Calculated properties

Formula, Space group, Case, Functional, Remark, Theoretical energy gap [eV]
PbS5Sn4, "I4, No. 79", "(100)-oriented surface, 13.7-Å-thick slab", r2SCAN meta-GGA, "doubtful: the cells may differ in a second way, such as a distortion that only some of them made, so their differences needn't come from the stated change", 1.00